r²SCAN predicts that In5As3S3 (space group Cm, monoclinic) has a shear modulus of 20 GPa and a Young's modulus of 51 GPa.
r²SCAN predicts that a (10-11)-oriented surface of Sc6Mg3O (space group R-3m, rhombohedral) has an adsorption energy of whole H2 in r2SCAN of -0.22 eV.
PBEsol gives Sc5S7 (space group C2/m) an energy of formation of -2.0 eV per atom.
r²SCAN predicts that EuMn2B6 (space group Immm) has an elongation of the equilibrium shape of 1.11, a flatness of the equilibrium shape of 1.09, a mean surface energy of the equilibrium shape of 2.251 J/m² and a formation energy of a 5 nm particle of -0.330 eV per atom.